With r2SCAN+rVV10 on rescaled PBEsol geometries, we obtain for atomic I_ads on the (111) face of Cu [Fm3̄m, No. 225] (unreconstructed vicinal (557), step type: A (close-packed, square microfacet), terrace width: 12.4 Å, coverage: 1 I/7.6 Å of step) (remark: this method missed its lab check) a step-edge binding energy Eb (most favourable terrace site to most favourable step site, positive for attraction to the step) of 0.22 eV, a step energy change Δβ per unit length (I moved from terrace to step) of -29 meV/Å, a log10 enrichment factor of the preferred step site over the preferred terrace site from dilute-limit Boltzmann statistics at 25 °C of 3.7, a log10 enrichment factor of the preferred step site over the preferred terrace site from dilute-limit Boltzmann statistics at 200 °C of 2.3 and a log10 enrichment factor of the preferred step site over the preferred terrace site from dilute-limit Boltzmann statistics at 400 °C of 1.6.